Simulation summary

## Cr1 N3 V1 Zr1 (space group P3m1), +1.5% biaxial strain in the (0001) plane
DFT (PBEsol) results
strain normal to the (0001) plane: -1.246 %

## Ca2MgRhO6 (space group R-3), -1.2% biaxial strain in the (0001) plane
DFT (r2SCAN) results
remark: not the ground state
strain normal to the (0001) plane: 1.001 %

## C1 Ge4 Si1 (space group P3m1), -1% biaxial strain in the (0001) plane
DFT (r2SCAN) results
strain normal to the (0001) plane: 0.364 %

## Ga1 Hf1 Ni1 (space group P-62m), +3% biaxial strain in the (0001) plane
DFT (r2SCAN) results
strain normal to the (0001) plane: -3.033 %

## Sn2SiGe2 (space group R3m), -1.2% biaxial strain in the (0001) plane
DFT (r2SCAN) results
strain normal to the (0001) plane: 0.584 %

## Al3 As2 B3 N4 (space group P3m1), -0.5% biaxial strain in the (0001) plane
r2SCAN+rVV10 results
strain normal to the (0001) plane: 0.174 %

## In3Ga5Se5S3 (space group P3m1), +0.75% biaxial strain in the (0001) plane
r2SCAN+D3(BJ) results
strain normal to the (0001) plane: -0.519 %

## Pt1 S1 Se1 (space group P3m1), -1.5% biaxial strain in the (0001) plane
r2SCAN+rVV10 results
strain normal to the (0001) plane: 3.411 %

## Al2 In1 N4 Y1 (space group P3m1), +1.5% biaxial strain in the (0001) plane
DFT (PBEsol) results
strain normal to the (0001) plane: -1.323 %

## F6 Mg1 Mo1 (space group P-31c), -1.6% biaxial strain in the (0001) plane
hybrid DFT (HSE06) results
strain normal to the (0001) plane: 0.653 %

## As3 Ga2 In4 N3 (space group P3m1), +1.5% biaxial strain in the (0001) plane
DFT (r2SCAN) results
strain normal to the (0001) plane: -0.937 %

## Ba3SrTaNbO9 (space group P3m1), +3% biaxial strain in the (0001) plane
hybrid DFT (HSE06) results
strain normal to the (0001) plane: -3.680 %